DFT results

When aniline adsorbed on pristine (110) surface of NiAl (lateral cell area 0.92 nm², under 10 Pa of gas) is calculated with transition-state theory on optB88-vdW//r2SCAN+rVV10 (remark: not checked against measurements), the log10 of the fractional coverage of physisorbed or chemisorbed intact molecules in equilibrium with the gas at 250 °C, not counting reactions is -3.9. When SiI₂N(CH₃)₂* → SiIN(CH₃)₂* + I* on the Si-terminated TaSi₂(101̄2) surface is calculated with harmonic transition-state theory on optB88-vdW//rev-vdW-DF2 (remark: the same calculation in rev-vdW-DF2 missed its lab check on barriers), the log10 kf(200 °C) in s⁻¹ is 9.3, the log10 kf(300 °C) in s⁻¹ is 9.9 and the log10 kf(400 °C) in s⁻¹ is 10.3. When (cyclopentadienyl)trimethoxohafnium adsorbed on amorphous HfO₂ surface bearing 6.7 OH groups per nm² (lateral cell area 1.19 nm², under 10 Pa of gas) is calculated with transition-state theory on optB88-vdW//r2SCAN+rVV10 (remark: not checked against measurements; one patch of a glass that a learned potential made), the log10 of the fractional coverage of physisorbed or chemisorbed intact molecules in equilibrium with the gas at 250 °C, not counting reactions is 0.0. When a surface Ru atom (bonded to 9 Ru, and to C of the adsorbate; 0.1 Å above the adsorbate-free surface's top heavy atom) beside reacted COS (split into CO (on Ru) and S (on Ru)) on bare (0001)-oriented ruthenium surface (at a coverage of 0.99/nm²) is calculated with PBEsol ΔSCF on r2SCAN+rVV10 geometries (remark: its lab check passed, but had no case like this; other products may be lower), the Ru 3d5/2 BE (vs. EF, one-point calibration to experiment) is 279.90 eV and the ΔBE(Ru 3d5/2) vs. the substrate peak is -0.09 eV. We ran transition-state theory on HSE06-D3(BJ)//r2SCAN+rVV10 with a CCSD(T) cluster correction on the reaction GeH3CH3(g) → GeH2CH3* + H* (dissociative adsorption) at two bonded surface atoms (bare Si and bare Si) on Si(110) surface with its remaining dangling bonds terminated by H (1.25 nm² supercell) (remark: r2SCAN+rVV10 missed its lab check on barriers) and found that its log10 of the gas-surface reaction rate in s⁻¹ per free site at a reactant gas pressure of 1 Torr and 400 °C is 1.1, its log10 of the gas-surface reaction rate in s⁻¹ per free site at a reactant gas pressure of 1 Torr and 600 °C is 1.3, its log10 of the gas-surface reaction rate in s⁻¹ per free site at a reactant gas pressure of 1 Torr and 800 °C is 1.4, its log10 of the gas-surface reaction rate in s⁻¹ per free site at a reactant gas pressure of 1 Torr and 1000 °C is 1.5, its lg(k/s⁻¹), adsorbed state → TS, at 400 °C is 8.7 and its lg(k/s⁻¹), adsorbed state → TS, at 600 °C is 9.6. We ran RPBE//rev-vdW-DF2 on the reaction Sc(CH3C(O)CHC(CH2)O)(acac)2* → Sc(acac)2* + CH3C(O)CHC(CH2)O* on Al/Sc-terminated Al3Sc(111) (acac: acetylacetonate) (remark: this method puts whole depositions too far uphill) and found that its reaction energy at infinite separation of the adsorbed species is 0.08 eV. We ran r2SCAN on interstitial H in amorphous In-Ga oxide (In:Ga = 1:2) (180-atom sample no. 7, Fermi level at the conduction band minimum, against ½H2) (remark: a learned potential made the glass; the activation energy is too high, to judge by measurements) and found that its E_f + Em (lowest formation energy, long-range migration barrier), q = +1 is 0.36 eV. When wurtzite GaN alloyed with Sc at 50% of the cation sites ((0001) film with εxx = εyy = -2% in the film plane, one Ga₂₄Sc₂₄N₄₈ SQS supercell, all dipoles reversed together via the layered hexagonal structure) is calculated with r2SCAN+rVV10 (remark: not checked against measurements), the polarization reversal barrier is 292.8 meV per formula unit and the ΔE between final and initial polarization states, E_final − E_initial, with dopants kept on their original sites is 1.1 meV per formula unit.